Q: What does r2SCAN give for Co2 In9 K1 [P6/mmm, No. 191]?
A: The enthalpy of formation is -0.11 eV atom⁻¹.

Task: estimate the r2SCAN+rVV10 result for Al1 K1 Ni2 O6 [P1, No. 1].
Answer: enthalpy of formation -1.79 eV atom⁻¹

Task: estimate the optB88-vdW result for Se6 Sn1 Zr2 [P3̄1m, No. 162].
Answer: enthalpy of formation -0.99 eV atom⁻¹

Task: estimate the r2SCAN result for K3FeO4 [I-42m].
Answer: enthalpy of formation -1.54 eV atom⁻¹

Q: What does r2SCAN give for BaTi2SnO6 [P4mm]?
A: The enthalpy of formation is -2.93 eV atom⁻¹.

Q: What does r2SCAN+rVV10 give for Hg3 O6 S1 [Cm, No. 8]?
A: The enthalpy of formation is -0.91 eV atom⁻¹.
When Hg3 O6 S1 (schuetteite, P3121) is measured, the formation enthalpy is -932.4 kJ/mol (298.15 K).

Task: estimate the PBE result for Hf1 Li1 Pd2 Sb2 [I4̄2d, No. 122].
Answer: enthalpy of formation -0.68 eV atom⁻¹

Q: What does r2SCAN+rVV10 give for O5 Ru2 [C2/c, No. 15]?
A: The enthalpy of formation is -1.07 eV atom⁻¹.

Task: estimate the r2SCAN result for TaNb3O5 [I-4m2].
Answer: enthalpy of formation -2.38 eV atom⁻¹

Task: estimate the r2SCAN result for P4 Y3 Yb2 [R3̄m, No. 166].
Answer: enthalpy of formation -1.60 eV atom⁻¹

Q: What does r2SCAN+rVV10 give for Ta2CCl2 [R-3m]?
A: The enthalpy of formation is -1.14 eV atom⁻¹.

Q: What does r2SCAN give for As1 Ge2 Ni6 [P6̄2m, No. 189] (non-spin-polarized)?
A: The enthalpy of formation is -0.25 eV atom⁻¹.